InAu2Sb [Pm]
functional: HSE
remark: doubtful: it includes the strain energy of another functional's geometry
formation energy: -0.1 eV/atom

Sn4Ge7Pb [P3m1]
functional: PET-OMat-S (machine-learned potential)
formation energy: 0.1 eV/atom

MoRuHg [I4mm]
functional: RPA@r2SCAN
formation energy: 0.2 eV/atom

Au2In3Sb [P-4m2]
functional: r²SCAN
formation energy: -0.2 eV/atom

Al2BN2P [Imm2]
functional: GGA-PBEsol
formation energy: -0.9 eV/atom

NaLiCu2S2 [Imm2]
functional: r2SCAN+D3(BJ)
formation energy: -0.8 eV/atom

AgCuAsO4 [I-4]
functional: HSE
remark: doubtful: it relaxed to a cell whose proportions differ from the given one's by over 8%
formation energy: -0.9 eV/atom

MoAlO4 [Cmmm]
functional: RPA@r2SCAN
formation energy: -2.5 eV/atom

Ti7Au [P4/mmm]
functional: mBEEF
formation energy: -0.1 eV/atom

SrCaAuAg [F-43m]
functional: r2SCAN+SOC
formation energy: -0.5 eV/atom

Ti5MoN6 [P-3m1]
functional: r²SCAN
formation energy: -1.7 eV/atom

Sr3Ga2Se6 [I4/mmm]
functional: DFT-LDA
formation energy: -1.2 eV/atom